First-principles data

Task: estimate the PBEsol ΔSCF on r2SCAN geometries result for an Al atom (bonded to 4 O at 1.75 to 1.85 Å; 3.4 Å into the amorphous Al2O3 from the electrode's outer plane) in a stack of non-crystalline Al2O3 confined between the (001) faces of two TaN electrodes (remark: atoms' shifts narrowly missed their lab check; one small model of the interface; the stack has a lower, rebuilt form; the oxide's binding energies are probably too high).
Answer: core-level Al 2p binding energy (from the Fermi level, calibrated to one measured line) 76.15 eV